DFT-PBEsol run on SrAl₂Te₂Se₂ (space group No. 30) finished: mean electronic relative permittivity = 6.772, long-wavelength refractive index (mean over directions) = 2.602
r2SCAN+D3(BJ)-ATM run on CsRbK2Au2Bi2 (space group Pm) (remark: doubtful) finished: mean electronic relative permittivity = 7.556, long-wavelength refractive index (mean over directions) = 2.749
DFT-PBEsol run on LiThNTe (space group No. 166) (remark: doubtful) finished: mean electronic relative permittivity = 7.823, long-wavelength refractive index (mean over directions) = 2.797
r2SCAN+D3(BJ) run on Cs₂RbAlCl₆ (cesium rubidium aluminum chloride) (space group No. 225) finished: mean electronic relative permittivity = 2.578, long-wavelength refractive index (mean over directions) = 1.606, birefringence (extraordinary less ordinary index) = 0.000
DFT (LDA) run on potassium niobate (KNbO₃) (space group No. 38), [001]–[100] shear strain: +3.38% finished: mean electronic relative permittivity = 5.313, long-wavelength refractive index (mean over directions) = 2.305; vs expt.: unstrained KNbO3 (Amm2): electronic permittivity = 4.69, refractive index = 2.3
DFT-PBEsol run on ordered CaInI₂.₅Cl₀.₅ (space group No. 38) finished: mean electronic relative permittivity = 5.179, long-wavelength refractive index (mean over directions) = 2.276
DFT-PBEsol run on ordered RbSr₀.₅Ca₀.₅As (space group No. 115) (remark: doubtful) finished: mean electronic relative permittivity = 6.082, long-wavelength refractive index (mean over directions) = 2.466
DFT-r2SCAN run on lead metatantalate (PbTa₂O₆) (space group No. 123) finished: mean electronic relative permittivity = 5.467, long-wavelength refractive index (mean over directions) = 2.338, birefringence (extraordinary less ordinary index) = -0.062